DFT results

Within r2SCAN+rVV10, a surface O atom (bonded to Si, and to Zr of the adsorbate; 0.3 Å below the adsorbate-free surface's top heavy atom) beside reacted Zr(NMe2)4 (turned into C8H26N4Zr (with H2 from the slab, on O)) on α-cristobalite SiO2(101) with 4.9 single silanols per nm² (coverage 0.61 per nm²) (remark: other products may be lower) is found to have an O–Si bond length of 1.60 Å and a surface–adsorbate O–Zr bond length of 2.03 Å.
Within r2SCAN+rVV10 with PBEsol's Born charges and ε∞, TiO₂ in the rutile structure with Mg on 1 of the Ti sites and 1 O site left vacant in 8 formula units (most energetically favorable configuration examined, (001) film with -2% biaxial misfit strain, symmetry Cm, ideal rutile parent-cell axes a ≤ b, constant-strain monodomain response at 0 K) (remark: this method missed its lab check; the cell is polar, so this may be a frozen ferroelectric's response; undoped rutile TiO2 comes out much too soft) is found to have a large-signal out-of-plane permittivity over ±1 MV/cm of 80.4, a through-thickness polarization induced by a 1 MV/cm field (polarity with the weaker response) of 6.91 μC cm⁻² and an electrostatic energy density stored at 1 MV/cm in the dielectrically stiffer direction along the film normal of 3.34 J/cm³.